Calculated properties

At the HSE06 on r2SCAN geometries level, an In atom (bonded to 6 O; 2.77 Å from the defect) at interstitial H (charge -1; as a hydroxyl; nearest metals Zn at 2.4 Å, Zn at 2.5 Å, Zn at 2.6 Å, In at 2.8 Å and Zn at 3.1 Å) in amorphous 1:1:2 indium-gallium-zinc oxide (remark: such values missed their lab check, which had only other elements; a learned potential made the glass; it may ionize in a larger cell; metals trap two of the electrons, and in HSE06 such forms are almost never as stable as charge +1) shows a ¹¹⁵In nuclear quadrupole coupling constant (C_Q) of 332 MHz. At the rev-vdW-DF2 level, cyclo[CH(SiI)CHCHCHCH]* → Cp* + SiI* (* = adsorbed) on Si-terminated tetragonal MoSi2(112) (remark: this method missed its lab check) shows an activation barrier relative to the adsorbed reactant of 0.85 eV. At the r2SCAN+rVV10//rev-vdW-DF2 level, SiCl3F* dissociation to SiCl2F* + Cl* over the Ru/Si-terminated CsCl-type RuSi(110) slab (remark: not checked against measurements) shows a reaction energy relative to isolated adsorbed species, without coadsorbate interactions of -0.95 eV. At the r2SCAN+rVV10 level, Zr-for-W substitution in a freestanding 2H-phase WTe2 monolayer shows a favoured charge state q for EF in the middle of the gap of -1 e.